Simulation summary

splitting of chemisorbed SiFI2 into adsorbed SiI2 and a fluorine adatom on Si-terminated CoSi2(111)
functional: rev-vdW-DF2
F-Si bond length in the transition state (breaking bond): 2.29 Å
TS imaginary mode frequency with a frozen slab (absolute value): 124 cm^-1
net atomic Bader charges summed over the adsorbate in the transition state: -0.54 e
ZPE difference between transition state and initial state: -0.02 eV